DFT-PBEsol run on ordered Mg₂Si₀.₂₅Sn₀.₇₅ (111) in #221, 7.7 Å film finished: surface energy = 0.54 J/m²
optPBE-vdW run on CeN in Fm-3m, (110) surface, 8.8 Å film finished: surface energy = 1.79 J/m²
PET-OMat-S (machine-learned potential) run on zircon-type thulium orthovanadate (110), 5.0 Å film finished: surface energy = 0.71 J/m²
rVV10 run on hcp elemental tin (11-20) in #194, 10.1 Å film (remark: doubtful: it includes the strain energy of another functional's geometry) finished: surface energy = 0.61 J/m² [lab value: Sn (I41/amd): mean surface energy = 0.673 J/m² (at melting point, in vacuum, zero creep)]
BLYP run on Ga₂Fe₃ (10-11) in #166, 13.5 Å film (remark: doubtful: it includes the strain energy of another functional's geometry) finished: surface energy = 0.95 J/m²
DFT-PBEsol run on Ru2CoCuAl4 in P4mm, (110) surface, 10.5 Å film finished: surface energy = 2.13 J/m²
hybrid DFT (HSE06) run on Ti2MoAl3 in Cmmm, (100) surface, 4.1 Å film (remark: doubtful: it includes the strain energy of another functional's geometry) finished: surface energy = 1.75 J/m²
DFT-PBEsol run on TiTa₄C₅ (010) in #71, 6.6 Å film finished: surface energy = 1.84 J/m²
DFT-PBEsol run on RhPt3Pd3 in R-3, (0001) surface, 9.0 Å film finished: surface energy = 1.85 J/m²
DFT-PBEsol run on CuNi₃ (11-20) in #166, 7.4 Å film finished: surface energy = 2.55 J/m²
hybrid DFT (HSE06) run on Sn₄Ag (101) in #125, 8.8 Å film (remark: doubtful: it includes the strain energy of another functional's geometry) finished: surface energy = 0.42 J/m²
r²SCAN-L run on Al₅Ti₂ (100) in #12, 17.0 Å film (remark: doubtful: it includes the strain energy of another functional's geometry) finished: surface energy = 1.86 J/m²
MS-PBEl run on BaSrCdAs2 in Cmc21, (010) surface, 8.7 Å film (remark: doubtful: it includes the strain energy of another functional's geometry) finished: surface energy = 0.56 J/m²
hybrid DFT (HSE06) run on SrAuAg2 in R3m, (11-20) surface, 9.3 Å film (remark: doubtful: it includes the strain energy of another functional's geometry) finished: surface energy = 0.68 J/m²
DFT (LDA) run on Hf2Co2In in P4/mbm, (100) surface, 10.6 Å film (remark: doubtful: it includes the strain energy of another functional's geometry) finished: surface energy = 2.05 J/m²
hybrid DFT (HSE06) run on Cu₅Pt₄ (100) in #139, 3.9 Å film (remark: doubtful: it includes the strain energy of another functional's geometry) finished: surface energy = 1.84 J/m²
DFT-PBEsol run on Mg3La4Y in P4/mmm, (110) surface, 13.6 Å film finished: surface energy = 0.89 J/m²
BLYP run on WMo2Al8 in C2/m, (100) surface, 4.5 Å film (remark: doubtful: it includes the strain energy of another functional's geometry) finished: surface energy = 1.52 J/m²
rVV10 run on AuNaI₃ (100) in #12, 11.0 Å film (remark: doubtful: it includes the strain energy of another functional's geometry) finished: surface energy = 0.19 J/m²
hybrid DFT (HSE06) run on SnAu in Pm-3m, (110) surface, 7.4 Å film (remark: doubtful: it includes the strain energy of another functional's geometry) finished: surface energy = 0.36 J/m²
DFT (LDA) run on ordered CdSe₀.₈Te₀.₂ (100) in #82, 9.7 Å film (remark: doubtful: it includes the strain energy of another functional's geometry) finished: surface energy = 0.69 J/m²
MEAM (force field) run on Ni₂Pt (001) in #141, 11.0 Å film finished: surface energy = 2.15 J/m²
vdW-DF2 run on SnGe₂Se₂Te (100) in #36, 8.7 Å film (remark: doubtful: it includes the strain energy of another functional's geometry) finished: surface energy = 0.22 J/m²
DFT-PBEsol run on Cu7Al6 in R-3m, (10-11) surface, 8.3 Å film finished: surface energy = 1.41 J/m²
hybrid DFT (HSE06) run on HfNb2MoC4 in C2/m, (010) surface, 4.7 Å film (remark: doubtful: it includes the strain energy of another functional's geometry) finished: surface energy = 3.33 J/m²
DFT-PBEsol run on Ni₅Mo (10-10) in #189, 11.3 Å film finished: surface energy = 2.78 J/m²
hybrid DFT (HSE06) run on Pt₃Co (11-20) in #166, 8.2 Å film (remark: doubtful: it includes the strain energy of another functional's geometry) finished: surface energy = 2.12 J/m²
PET-OMat-S (machine-learned potential) run on Sc₂Fe₂CSn₂ (010) in #12, 6.7 Å film finished: surface energy = 1.36 J/m²
vdW-DF3-opt2 run on SrCaAu2Ga2 in P-3m1, (11-20) surface, 9.1 Å film (remark: doubtful: it includes the strain energy of another functional's geometry) finished: surface energy = 0.99 J/m²
mBEEF run on ordered Cs₀.₅Rb₀.₅YSe₂ (11-20) in #187, 8.4 Å film (remark: doubtful: it includes the strain energy of another functional's geometry) finished: surface energy = 0.45 J/m²
PET-OMAD-S (machine-learned potential) run on CsAsH in C2/m, (010) surface, 8.5 Å film finished: surface energy = 0.34 J/m²
DFT-PBEsol run on NaAlSi in P4/nmm, (100) surface, 10.3 Å film finished: surface energy = 0.71 J/m²